Simulation summary

Fe1 Ta2 V1 (space group P4/mmm, #123); PBEsol+DMFT; largest lasting moment of a d shell in the paramagnet: 0.317 μB; largest instantaneous moment of a d shell: 1.828 μB; mass enhancement of the quasiparticles: 1.355
Cr1 Ge1 O2 (space group R3̄m, #166); DFT-PBEsol; net magnetic moment: 0.7 μB/atom